First-principles data

TiN(100) (clean surface), reaction Hf(NMe2)4 → C8H23HfN4* + H* (by C-H scission, on the surface's metal atoms; Hf(NMe2)4 = tetrakis(dimethylamido)hafnium) at a full inhibitor layer of butanethiol (bound by BuSH → C4H9S* + ½ H2; 5.6 per nm²), supercell area of 1.78 nm² / optB88-vdW//r2SCAN+rVV10 (remark: not checked against measurements; from a constrained structure, not a true saddle; its electronic state is in doubt; the inhibitors move aside, over an unknown barrier; the reference layer relaxed to a lower form) / activation energy from the adsorbed state: 5.63 eV
α-quartz SiO2(10-10) with 7.6 vicinal silanols per nm², etch step (*O)3Si(OH) + HF(g) → (*O)3SiF + H2O(g) (HF replacing OH, with a neighbouring group of the surface as the proton's relay), in-plane cell area of 1.31 nm² / RPBE//r2SCAN+rVV10 (remark: r2SCAN+rVV10 missed its lab check on barriers; a higher saddle may lie on the way) / activation barrier relative to the adsorbed reactants: 2.20 eV / transition-state energy relative to the separated reactants: 1.88 eV / reverse barrier from the adsorbed products: 1.90 eV / overall energy barrier (largest increase from any state to a subsequent one, including desorption): 2.20 eV
amorphous HfO2, reaction Hf-O + H2O → Hf-OH + H-O of one molecule with one Hf-O bond, at one 2.2 Å bond picked as typical, with the attacked Hf bonded to 6 O, and the leaving O to 4 Hf at angles of 99°, 102° and 105° to the bond / PBE0-D3(BJ) on r2SCAN+rVV10 geometries (remark: barely checked against measurements; a learned potential made the glass; other bonds change too; probably about 0.2 eV too low, to judge by coupled cluster on molecules; the search is unsure in glasses with a metal; includes the molecule's move from another atom, where it may react more easily; the attacked bond doesn't fully break; a higher saddle may lie on the way) / Ea (from the molecule's lowest state next to the bond): 3.12 eV
(0001)-oriented β-Si3N4 covered by NH2 and NH species at respective areal densities of 6.0 and 6.0 per nm², etch step (*N)ZrF3 + HF(g) → *NH + ZrF4(g) (HF breaking the last Zr-N back bond; once the site has reacted with 2 HF; Zr in place of the reacting Si atom; the site also has a dative bond to *NH2), in-plane cell area of 1.50 nm² / HSE06-D3(BJ)//r2SCAN+rVV10 (remark: r2SCAN+rVV10 missed its lab check on barriers; a lower adsorbed state, with the proton already passed, may exist) / activation barrier relative to the adsorbed reactants: 1.04 eV
Cl-passivated Si(100)-2×1 with each dimer atom bonded to one Cl, reaction SiHCl3 → SiHCl2* + Cl* (opening one of the surface's Si-Si bonds), supercell area of 1.18 nm² / rev-vdW-DF2//r2SCAN+rVV10 (remark: r2SCAN+rVV10 missed its lab check on barriers; a higher saddle may lie on the way; an unconfirmed saddle) / activation energy from the adsorbed state: 3.06 eV / transition-state energy relative to the separated reactants: 2.81 eV
clean Ge(001)-2×1, with its top layer of Si, reaction BH3(g) → BH2* + H* (dissociative adsorption) at the two atoms of one dimer (bare Si and bare Si), 2.56 nm² cell / r2SCAN+rVV10 (remark: this method missed its lab check on barriers; a higher saddle may lie on the way; the saddle covers only a later part of the step) / energy barrier measured from the start of the path: 0.07 eV / transition-state energy relative to the separated reactants: -2.15 eV / reverse reaction barrier: 0.03 eV